Simulation summary

We ran r2SCAN+rVV10 on the band of the antisymmetric C-H stretch of CH3 bonded to N (the lower in wavenumber of 2 such; 2 modes per cell) at the reacting site before the step O-H* + (O)2Hf(C5H5)(NMe2)* → (O)3Hf(C5H5)* + HNMe2 (earlier: HfCp(NMe2)3 binds at O-H and loses NMe2 as HNMe2, then the grafted group loses NMe2 as HNMe2 to another O-H) on a-SiO2 terminated by OH at an areal density of 4.1 nm⁻² (in-plane cell area of 1.5 nm²) (remark: such values missed their lab check in r2SCAN+rVV10; one small patch, and a learned potential made the glass) and found that its minimum harmonic wavenumber among the band's modes is 3008 1/cm, its maximum harmonic wavenumber among the band's modes is 3016 1/cm, its harmonic IR band position for out-of-plane polarization is 3009 1/cm and its harmonic frequency for in-plane polarization is 3014 1/cm.